DFT-r2SCAN predicts that Y5B [#59] (remark: the magnetic order is undecided) has a net moment of 0.4 μB per atom.
r²SCAN+U predicts that BaFeTaO5 [#166] has a net moment of 0.0 μB per atom.